* Au4Cu4Ge in I4/mmm: r2SCAN+SOC mean density of states in a window of roughly ±0.2 eV centred on E_F 0.296 states/eV per atom
* NaK3ZrSe2S2 in Cmm2: r2SCAN0+SOC calculated lowest direct band-gap energy E_dir 4.338 eV, optical transition energy (median) 7.494 eV